Computed values

When GaEt3 adsorbed on bare GaAs(110) (coverage 0.74 per nm², reacted: split into GaC4H10 (on As) and C2H5 (on Ga), 1 Ga-C bond opened) is calculated with r²SCAN+rVV10 (remark: this method missed its lab check; other products may be lower), the adsorption energy with surface reaction, referenced to the gas-phase molecule (exothermic negative) is -1.73 eV. When BCl3 adsorbed on fluorinated α-Al2O3(0001), with 5.1 terminal F and 5.1 bridging F per nm² (coverage 0.73 per nm², reacted: split into BCl2 (on F) and Cl (on Al), 1 B-Cl bond opened) is calculated with RPBE-D3//r²SCAN+rVV10 (remark: not checked against measurements; other products may be lower), the adsorption energy with surface reaction, referenced to the gas-phase molecule (exothermic negative) is -0.57 eV. When the CF/cubic TaN(100) adsorption system (bare surface, distorted) (coverage 0.65 per nm², reacted: split into C (on N and Ta) and F (on Ta), 1 C-F bond opened) is calculated with RPBE (remark: the same calculation in r2SCAN+rVV10 missed its lab check; the thin slab distorts; the surface is metastable, as it has a lower form; other products may be lower), the adsorption energy with surface reaction, referenced to the gas-phase molecule (exothermic negative) is -6.62 eV. We ran r²SCAN+rVV10 on Si(OEt)4 adsorbed on bare monoclinic HfO2(001) (coverage 0.95 per nm², reacted: split into SiC6H15O3 (on Hf and O) and C2H5O (on Hf), 1 Si-O bond opened) (remark: not checked against measurements; the surface is metastable, as it has a lower form; other products may be lower) and found that its adsorption energy with surface reaction, referenced to the gas-phase molecule (exothermic negative) is -4.44 eV.